Calculated properties

LDA on r2SCAN+rVV10 geometries gives a shorted capacitor of polar (Pca21) Hf0.5Zr0.5O2 (001) between RuAl(110) electrodes (8 cation planes thick, ordered alloy, CsCl-type RuAl strained to fit the film, abrupt single-domain model, polarization counted from cubic fluorite, with 1 O removed for each outermost cation at its top interface, polarized toward the top interface) (remark: not checked against measurements; includes any change in the interface's reconstruction) a ΔE vs. stoichiometric interface (ref. O2, 0 K, no correction) of 4.41 eV per O removed.